cubic diamond (C), Tc on a lattice site, charge +1, spin 1, about Td symmetry, nucleus: C with 4 C at 1.51 to 1.56 Å, 2.58 Å from the atom with the most spin, mean of 12 alike
functional: r2SCAN on HSE06 geometries
remark: in a test radical the isotropic part was over 25% off the all-electron value
¹³C Fermi contact term a: 18.5 MHz
dipolar ¹³C hyperfine coupling constant T (A∥ = a_iso + 2T): 2.13 MHz

4H-SiC (space group P63mc), vanadium (V, which isn't a vacancy) on Si's site next to a vacancy of Si, 4H polytype, charge -1, spin 1, on the hexagonal site of Si and the quasi-cubic site of Si, about Cs symmetry, nucleus: C with 3 Si at 1.83 Å, 3.33 Å from the atom with the most spin, mean of 2 alike
functional: DD-PBE0 on HSE06 geometries
¹³C Fermi contact term a: 57.7 MHz
dipolar ¹³C hyperfine coupling constant T (A∥ = a_iso + 2T): 21.4 MHz
net spin within the atom's Voronoi cell: 0.490 electrons